Simulation summary

When Cl6PtSr in R-3m (at the lattice parameters of SrPtBr6) is calculated with rVV10 (remark: doubtful), the direction-averaged hole mass mh (harmonic mean) is 4.262 m0.
We ran DFT-r2SCAN on Cu4Sc3 in I4/mmm (biaxially strained by -0.8% in the (001) plane) and found that its theoretical Eg is 0.00 eV.
When a 2D sheet of arsenic(III) selenide (As2Se3) (-1.2% in-plane biaxial strain) is calculated with DFT-r2SCAN, the IP is 5.12 eV.
When CrLaRuSi2 in I-4m2 is calculated with PET-OMat-S (machine-learned potential), the arithmetic mean of the Voigt and Reuss shear moduli is 63.18 GPa, the Young's modulus (Voigt–Reuss–Hill average) is 159.4 GPa, the C11 is 190.1 GPa, the C12 is 73.11 GPa, the C13 is 83.74 GPa and the C33 is 144.9 GPa.
We ran r2SCAN+rVV10 on Cl6MgMn2 in C2/m (remark: not the ground state) and found that its a-axis lattice constant is 15.71 Å, its lattice constant b is 3.653 Å, its c lattice constant is 7.191 Å, its density ρ is 2.853 g/cc, its average nearest-neighbor distance is 2.515 Å and its β angle of the conventional unit cell is 101.9 degrees.
We ran DFT-PBEsol on Zr2NiS4 in Cm and found that its volume per atom is 18.6 A^3/atom.
When CdF6MgRb2 in Fm-3m (biaxially strained by -1% in the (001) plane) is calculated with DFT-PBEsol, the ΔE vs. the undeformed cell is 1.375 meV per atom and the ⟨σ∥⟩ (tension positive) is -1.442 GPa.
When AlGaIn2Zr4 in Cmmm (biaxially strained by +2% in the (001) plane) is calculated with DFT-PBEsol, the volume per atom is 20.5 A^3/atom.
When C2SiTi in R3m is calculated with DFT-PBEsol, the formation energy from the elements is -0.09 eV atom⁻¹.
We ran DFT-PBEsol on HgMg2SSe2 in Cmc21 and found that its theoretical Eg is 1.50 eV.
We ran DFT-r2SCAN on C4HfTaW2 in C2/m (biaxially strained by +1.6% in the (001) plane) and found that its DOS near EF (about ±0.2 eV) is 0.220 states/eV per atom, its ΔE vs. the undeformed cell is 12.29 meV per atom and its ⟨σ∥⟩ (tension positive) is 11.03 GPa.
When BiSbO2Se in Cmmm is calculated with MACE-MPA-0 (machine-learned potential), the volume per atom is 18.2 A^3/atom.
We ran DFT-PBEsol on In3SSc4 in Cmmm and found that its formation energy from the elements is -0.70 eV atom⁻¹.
When CLaNbSi2V in P4/mmm (under 5 GPa pressure) is calculated with DFT-PBEsol, the relative change in volume ΔV/V0 is -2.955 %.
When Cu2GaInS4 in I-42m (under 1.5 GPa pressure) is calculated with DFT-PBEsol, the electron effective mass is 0.08 m0.
When GaHg2NaS4 in I-42m (biaxially strained by +1.5% in the (001) plane) is calculated with DFT-HSE06, the theoretical Eg^dir is 1.648 eV, the direction-averaged hole mass mh (harmonic mean) is 0.425 m0, the ΔE vs. the undeformed cell is 1.402 meV per atom and the ⟨σ∥⟩ (tension positive) is 0.635 GPa.
When Br2C18F10N2S2 in P21/c is calculated with HSE06+D3, the minimum distance from F to its nearest neighbors is 1.328 Å and the maximum first-shell F–neighbour separation r_max is 1.336 Å.
When NpPd2Ge2 in I4/mmm is calculated with MACE-MPA-0 (machine-learned potential), the volume per atom is 18.6 A^3/atom.
We ran optB88-vdW on Cd5HfSc4 in P4/mmm and found that its theoretical Eg is 0.00 eV.
We ran DFT-r2SCAN on Ti3TaAl2N2 in P-3m1 (-0.5% uniaxial strain along [11-20]) and found that its ⟨ε⊥⟩ is 0.116 %.
When NbO10SbTa2 in Pm (biaxially strained by +3% in the (010) plane) is calculated with DFT-PBEsol, the a-axis lattice constant is 5.425 Å, the lattice constant b is 3.555 Å, the c lattice constant is 12.81 Å, the density ρ is 4.951 g/cc, the average nearest-neighbor distance is 1.880 Å and the minimum distance from Nb to its nearest neighbors is 1.807 Å.
We ran WC on RuMn in P4/mmm and found that its net spin moment is 0.00 μB per atom.
When HLiSeZn in R-3m is calculated with DFT-r2SCAN, the electron effective mass is 0.51 m0.
When TiPtTe4 in P2/m (at 2 GPa) is calculated with r2SCAN+D3(BJ), the volume per atom is 25.6 A^3/atom.